Simulation summary

Al3LuTe6 (P-31c); r²SCAN+rVV10; compression modulus: 13 GPa
Hf2ScTlN2 (P63/mmc); LDA; compression modulus: 179 GPa